Calculated properties

Crystal; Case; Functional; Remark; Result
fluorinated monoclinic HfO2(-111), with 18.3 F per nm², after adding 6.1 HF per nm²; one impact of a neutral 50 eV Ar atom, incident along the normal, aimed at a point 0.1 Å from the highest Hf atom, on a line that passes 1.11 Å from F 1.6 Å above the top and 1.72 Å from F 1.2 Å above the top, slab at 0 K, depths below the host's highest atom, negative above it; r2SCAN molecular dynamics; one trajectory, not a mean; "instantaneous separation r between the projectile and its nearest neighbour at 27.4 fs 1.58 Å; instantaneous separation r between the projectile and its nearest neighbour at 37.3 fs 2.14 Å; instantaneous separation r between the projectile and its nearest neighbour at 46 fs 2.51 Å; instantaneous separation r between the projectile and its nearest neighbour at 54.6 fs 2.07 Å; instantaneous separation r between the projectile and its nearest neighbour at 62.9 fs 2.37 Å"
Cl-terminated Si(100)-(2×1) (one Cl per dimer atom); one impact of a neutral 25 eV F atom, incident along the normal, aimed at a point 0.1 Å from the highest Si atom, on a line that passes 0.75 Å from Cl 1.9 Å above the top and 0.10 Å from Si at the top, slab at 0 K, depths below the host's highest atom, negative above it; r2SCAN molecular dynamics; one trajectory, not a mean; "instantaneous separation r between the projectile and its nearest neighbour at 22.5 fs 1.80 Å; instantaneous separation r between the projectile and its nearest neighbour at 27.7 fs 1.94 Å; instantaneous separation r between the projectile and its nearest neighbour at 59.8 fs 2.01 Å; instantaneous separation r between the projectile and its nearest neighbour at 138.5 fs 1.80 Å; instantaneous separation r between the projectile and its nearest neighbour at 276.7 fs 1.73 Å; instantaneous separation r between the projectile and its nearest neighbour at 363.2 fs 1.75 Å"